We ran hybrid DFT (HSE06) on KBaSb [No. 216] and found that its lowest zone-center optical phonon frequency (negative if imaginary) is 92.11 cm⁻¹.

When MgIn2GeN4 [No. 121] is calculated with DFT (r2SCAN), the hole effective mass (harmonic mean over directions) is 0.339 m0.

When Y3Pd2Cu [No. 123] is calculated with DFT (PBEsol), the computed band gap Eg is 0.0 eV.

When SrHfPt2 [No. 123] is calculated with DFT (PBEsol), the computed band gap Eg is 0.0 eV.

When rock-salt CaO [Fm-3m] (-3% biaxial strain in the (111) plane) is calculated with hybrid DFT (HSE06), the computed band gap Eg is 5.2 eV. Experiment gives unstrained CaO (Fm-3m) a band gap of 6.9 eV (direct, from optical data).

When Fe2CoPtNi2 [No. 99] ((110)-plane biaxial strain: -2.4%) is calculated with DFT (r2SCAN), the cell length a is 2.613 Å, the cell parameter along the c axis is 10.44 Å, the ρ is 11.28 g/cm^3, the average nearest-neighbour interatomic distance is 2.466 Å, the shortest Fe–neighbor distance in the first coordination shell is 2.439 Å and the distance from Fe to its farthest first-shell neighbor is 2.613 Å.

When TiMoN2 [No. 38] (with the lattice vectors of WMoN2) is calculated with hybrid DFT (HSE06), the computed band gap Eg is 0.0 eV.

When Ba2Mg [No. 139] is calculated with PET-MAD-S 1.6 (machine-learned potential) (remark: without LO-TO splitting), the maximum zone-center phonon frequency (no LO-TO splitting) is 152 cm⁻¹.

We ran RPA@r²SCAN on Au3As [Pm-3m] and found that its formation energy from the elements is 0.5 eV atom⁻¹.

When Mg2Zn2SSe3 [No. 156] (ε_[11-20] = +1%, uniaxial) is calculated with DFT (PBEsol), the computed band gap Eg is 1.5 eV.

When Ti4AlAsN2 [P-6m2] is calculated with DFT (PBEsol), the average volume per atom is 13 Å3/atom.

When CsKCa2As2 [No. 99] is calculated with DFT-LDA, the computed band gap Eg is 1.2 eV.

When In2SnBi2 [No. 12] ((100)-plane biaxial strain: +0.5%) is calculated with hybrid DFT (HSE06), the computed band gap Eg is 0.0 eV.

We ran rev-vdW-DF2 on Hf2SSe2Te [No. 156] (remark: without LO-TO splitting) and found that its maximum zone-center phonon frequency (no LO-TO splitting) is 293 cm⁻¹.

When BaLa2Se3 [P-3m1] is calculated with optB86b-vdW, the computed band gap Eg is 0.0 eV.

When Nb4InB2P [No. 187] is calculated with hybrid DFT (HSE06), the average volume per atom is 15 Å3/atom.